The (010) surface of C54 TiGe2 (Fddd) (4.3 Å film) was studied in GGA-PBEsol, where its workfunction equals 4.66 eV.